Computed values

According to r²SCAN+rVV10, HgBiSb [C2/m] has a mass density of 9.72 g/cm³, a decomposition energy (negative if stable) of 61 meV atom⁻¹, an E_coh per atom of 1.98 eV per atom and an electronic density of states at the Fermi level N(EF) of 0.22 per eV per atom.

According to r²SCAN, Zn2SiO4 phase II has a mass density of 4.67 g/cm³, a decomposition energy (negative if stable) of 16 meV atom⁻¹ and an E_coh per atom of 4.96 eV per atom. In experiments on Zn2SiO4 (willemite, R-3), the density is 4 g/cm³ (specific gravity of mineral).